r2SCAN+SOC predicts that Ba2SrPd (Immm) (remark: doubtful: it includes the strain energy of another functional's geometry) has a formation enthalpy of -0.37 eV atom⁻¹.
vdW-DF-cx predicts that As incorporated on the S sublattice (AsS) (next to 2 Pb and 4 Sn) in SnPbS2 (Pmmm) (substituted fraction x = 1/12) has a calculated energy gap between occupied and unoccupied states of 0.000 eV.
HSE predicts that O incorporated on the S sublattice (OS) in chalcopyrite AgAlS2 (substituted fraction x = 1/16) has a unit cell dimension a of 5.744 Å, a unit cell dimension c of 10.23 Å, a doped-site bond distance d_avg, averaged over the 4 nearest neighbours of 2.503 Å and a ΔV/V (per-atom volumes) of -1.177 %.
optB88-vdW predicts that L12 TaCo3 (Pm-3m) has a N(E) within ~0.2 eV of EF of 0.946 states/eV per atom and a mean magnitude of the group velocity on the Fermi surface of 2.669 10⁵ m/s.